First-principles data

Formula, Space group, System, Theory, Remark, Result
clean cubic TaN(100) in a distorted geometry, -, "surface Ta atom (bonded to 3 N, and to O of the adsorbate; 0.1 Å above the adsorbate-free surface's top heavy atom) beside adsorbed atomic O, at a coverage of 0.65/nm²", r2SCAN on r2SCAN+rVV10 geometries, "the thin slab distorts; the surface is metastable, as it has a lower form; a lower magnetic state wasn't used; a bond of the surface opens", "Bader charge of Ta (ground state) 2.01 e; Bader charge of Ta (with the core hole, counting its charge) 1.66 e"
PtAl2, Fm-3m, "Ta migration by the vacancy mechanism, on Al's site, paired with a vacancy of Al", r2SCAN, -, Bader charge of Ta (in the lowest state) 1.52 e; magnetic moment of Ta (in the lowest state) 0 μB; relaxation volume (in the lowest state) -1.3 Å³; shortest Ta-Pt distance (in the lowest state) 2.53 Å; shortest Ta-Al distance (in the lowest state) 2.98 Å
hexagonal Ru (ruthenium), P6₃/mmc, "decohesion at a (0001) layer of tantalum atoms substituting for ruthenium, Ta coverage 5.26 atoms nm⁻² or 1 per 3 primitive 1×1 cells, no net cell charge, cleavage through a 2.13 Å interlayer gap, Ta on the relaxed free surface after separation", r2SCAN, -, Bader charge of Ta 1.16 e; shortest Ta-Ru distance 2.71 Å; height of Ta above the outermost host atom 0.16 Å
amorphous Ta₂O₅ bearing 4.7 OH groups per square nanometer, -, "surface Ta atom (bonded to 6 O; 3.8 Å below the adsorbate-free surface's top heavy atom) beside intact adsorbed pyridine, at a coverage of 0.79/nm²", r2SCAN on r2SCAN+rVV10 geometries, "one small patch, and a learned potential made the glass; the surface is metastable, as it has a lower form", "Bader charge of Ta (ground state) 2.92 e; Bader charge of Ta (with the core hole, counting its charge) 2.81 e"
trigonal Nb₂N (diniobium nitride), P3̄1m, "vacancy-assisted tantalum migration, substitutional on the Nb site, paired with V_Nb", r2SCAN, -, Bader charge of Ta (at the transition state) 0.85 e; magnetic moment of Ta (at the transition state) 0 μB; relaxation volume (at the transition state) -1.4 Å³; shortest Ta-N distance (at the transition state) 2.00 Å; shortest Ta-Nb distance (at the transition state) 2.59 Å
hydroxylated α-Al₂O₃(0001) (15.3 bridging OH/nm²), -, "Ta atom (in Cl3Ta; bonded to 3 Cl, and to 3 O of the surface) of the adsorbed product of the step O-H* + O-TaCl4* → (O)2TaCl3* + HCl (earlier: TaCl5 binds at O-H and loses Cl as HCl), at a coverage of 0.73/nm²", r2SCAN on r2SCAN+rVV10 geometries, the product may have lower forms, "Bader charge of Ta (ground state) 2.74 e; Bader charge of Ta (with the core hole, counting its charge) 2.51 e; adsorbate's gain of Bader electrons with the core hole (which overstates the charge transfer) 0.60"
bare (110)-oriented tantalum surface, -, "surface Ta atom (bonded to 10 Ta, and to Cl of the adsorbate; level with the adsorbate-free surface's top heavy atom; one of 3 alike) beside reacted SiMe3Cl (split into C3H9Si (on Ta) and Cl (on Ta)), at a coverage of 0.81/nm²", r2SCAN on r2SCAN+rVV10 geometries, other products may be lower, "Bader charge of Ta (ground state) 0.10 e; Bader charge of Ta (with the core hole, counting its charge) -0.59 e"
HfZrO4, Pc, "C on O's site next to Ta on Hf's site, polar orthorhombic phase, Hf and Zr in alternate (001) planes, charge -1, on the O site with 2 Hf at 2.12 to 2.24 Å and 2 Zr at 2.15 to 2.26 Å, atom: Ta with 1 C at 1.94 Å and 6 O at 2.00 to 2.29 Å, part of the defect", r2SCAN, -, Bader charge of Ta (ground state) 2.66 e